{"formula": "AgMgInTe3", "sg": "Cm", "xc": "LDA", "m_e* [m0]": 0.07}
{"formula": "trigonal CsGeO₆Br", "sg": "P312", "xc": "HSE06", "m_e* [m0]": 0.70}
{"formula": "rhombohedral Sr₂AuO₂I", "sg": "R3̄m", "xc": "LAK", "m_e* [m0]": 0.61}
{"formula": "rhombohedral CdCN₂", "sg": "R3̄m", "xc": "LDA", "remark": "doubtful", "m_e* [m0]": 0.65}
{"formula": "monoclinic barium molybdenum sulfide Ba₃MoS₆", "sg": "C2/m", "xc": "TASK", "remark": "doubtful", "m_e* [m0]": 0.36}
{"formula": "tetragonal magnesium zinc oxide Mg₂ZnO₃", "sg": "I4/mmm", "case": "-1% (100) biaxial strain", "xc": "PBEsol", "m_e* [m0]": 0.29}
{"formula": "CaAg2S2", "sg": "P-3m1", "case": "at 20 GPa", "xc": "PBEsol", "m_e* [m0]": 0.20}
{"formula": "monoclinic C₁₂H₆N₂O₂S", "sg": "P2₁/c", "case": "pressurized to 2 GPa", "xc": "HSE06+D3", "m_e* [m0]": 3.33}